Simulation summary

PBEsol on HSE06 geometries run on 4H-SiC (No. 186), Cl on the C site next to the N interstitial (Cl_C–N_i), 4H polytype, charge -1, spin 1/2, on the hexagonal site of C, about Cs symmetry, nucleus: C with 4 Si at 1.83 to 1.90 Å, 1.9 Å from the atom with the most spin, mean of 3 alike finished: A_iso(¹³C) = 45.2 MHz, ¹³C anisotropic hyperfine parameter b (A∥ = a + 2b) = 3.96 MHz, local spin population from Voronoi analysis = 0.051 electrons
PBEsol on HSE06 geometries run on C (No. 227), substitutional In atom (In_C), charge +1, spin 1, about C3v symmetry, nucleus: C with 4 C at 1.52 to 1.54 Å, 3.67 Å from the atom with the most spin, mean of 6 alike finished: A_iso(¹³C) = 2.17 MHz, ¹³C anisotropic hyperfine parameter b (A∥ = a + 2b) = 0.99 MHz, local spin population from Voronoi analysis = 0.013 electrons